Calculated properties

## amorphous SiO2 with 4.1 OH per nm², tetrakis(dimethylamido)titanium adsorbed on a full inhibitor layer of bis(dimethylamino)dimethylsilane (bound by SiMe2(NMe2)2 + H* → SiC4H12N* + C2H7N; 2.1 per nm²), less one molecule per cell,, 1.45 nm² cell, gas at 10 Pa
transition-state theory on r2SCAN+rVV10 results
remark: not checked against measurements; one patch of a glass that a learned potential made; the reference layer relaxed to a lower form; the slab has a lower form; with estimated vibrations
log10 of the fractional coverage of physisorbed or chemisorbed intact molecules in equilibrium with the gas at 250 °C, not counting reactions: -8.4

## the reaction MoH* → Mo* + H* on Si-terminated hexagonal MoSi2(10-11)
RPBE//rev-vdW-DF2 results
remark: this method puts whole depositions too far uphill
ΔE_r (each adsorbed species calculated separately): -0.13 eV

## trisilylamine adsorbed on Si(111), with one H on each top Si atom, coverage 0.87 per nm², intact
RPBE-D3//r2SCAN+rVV10 results
remark: not checked against measurements
ΔE_ads (negative means binding): -0.36 eV

## am-InGaZnO4, In atom (bonded to 6 O; 2.42 Å from the defect) at interstitial H (charge +1; as a hydroxyl; nearest metals Zn at 2.2 Å, Ga at 2.3 Å, In at 2.4 Å, In at 2.6 Å and Zn at 2.7 Å)
r2SCAN results
remark: not checked against measurements; a learned potential made the glass; without the cell's charged background, about 0.2 eV higher per unit of positive charge; with the core hole its sign may differ
In 1s binding energy shift without final-state effects, relative to the In average in the defect-free film: 0.04 eV
initial-state ΔBE(In 1s) vs. the same atom without the defect: 0.26 eV

## ferroelectric lithium metaniobate [R3c], Ru on the Li site
DD-RSH-CAM results
PL FWHM (300 K, hole capture, initial charge +2): 0.71 eV

## zinc-blende Si0.5Ge0.5, Sn on the Ge site complexed with a Si vacancy defect, an ordered alloy, charge -2, atom: Si with 3 Ge at 2.40 to 2.44 Å and 1 Sn at 2.74 Å, 2.3 Å from the defect
r2SCAN ΔSCF results
remark: such values missed their lab check; one k-point can split like atoms by about 0.3 eV; the frozen core may make Si's shifts 10 to 20% too large
Si 2p core-level shift (CLS) referenced to the ideal bulk crystal: -0.91 eV
initial-state Si 2p binding-energy shift with respect to the pristine crystal: -0.75 eV
final-state relaxation contribution to the Si 2p BE shift from the perfect-lattice value: -0.16 eV

## ferroelectric orthorhombic hafnium dioxide, H in an interstitial position complexed with interstitial O, charge 0, spin 1/2, about C1 symmetry, nucleus: Hf with 8 O at 2.07 to 2.25 Å, 2.22 Å from the atom with the most spin
r2SCAN on HSE06 geometries results
remark: this charge is never the stable one; the electron may be partly the host's own; the isotropic part lacks core polarization
A_iso(¹⁷⁷Hf): -19.8 MHz
¹⁷⁷Hf anisotropic hyperfine parameter b (A∥ = a + 2b): -1.00 MHz

## dissociation of ZrCl3(OSiH3)⁻ into ZrCl2(OSiH3)⁻ and Cl in the gas phase
ωB97M-V//ωB97X-D3(BJ) results
remark: not checked against measurements
dissociation energy D_0: 5.10 eV

## β-Si3N4 [P63/m], Si on N's site next to a vacancy of N, in its lowest form at each charge
DD-r2SCAN results
remark: not checked against measurements
relaxation volume for q = -2, E_F at the VBM: 10.6 Å3
charge-state -2 relaxation volume, Fermi level pinned to the conduction band edge: 6.1 Å3
slope of defect formation energy vs. (001) biaxial tensile strain, charge state -2, Fermi level at VBM: -111 meV/%
dE_f/dε for uniaxial stress ∥ [100] (ε > 0 in tension, q = -2, E_F = E_VBM, min. over orientations): -158 meV/%
max ∂E_form/∂ε for [100] uniaxial stress, tension positive, maximum taken over orientations, charge state q = -2, ε_F = VBM: 145 meV/%

## the gas-phase dissociative ionization e⁻ + BCl(NEtMe) → B(NEtMe)⁺ + Cl + 2 e⁻
B2GP-PLYP-D3(BJ)//ωB97X-D3(BJ) results
remark: not checked against measurements
thermodynamic threshold (T = 0 K): 11.75 eV

## an isolated pair of neutral Ge and Re atoms, lowest electronic state found, the interaction energy over the bare nuclei's repulsion
scalar-relativistic r2SCAN results
remark: not checked against measurements; lacks spin-orbit coupling, which matters here
screening function at r = 1 Å: 0.00518
screening function at r = 1.1 Å: 0.00359
screening function at r = 1.2 Å: 0.00250
screening function at r = 1.3 Å: 0.00172
screening function at r = 1.4 Å: 0.00115
screening function at r = 1.5 Å: 0.000747

## C2H5* dissociation to C2H4* + H* over O-precovered (10.9 nm⁻²), Al-terminated θ-CuAl2(001), periodic surface cell of 1.46 square nanometres
optB88-vdW//rev-vdW-DF2 results
remark: the same calculation in rev-vdW-DF2 missed its lab check on clean surfaces' barriers; the layer has a lower arrangement that the search missed; the surface itself rearranges; may include a further rebuilding of the surface
coverage-induced shift of the transition-state energy from its clean-surface value, both relative to the gas phase: -0.39 eV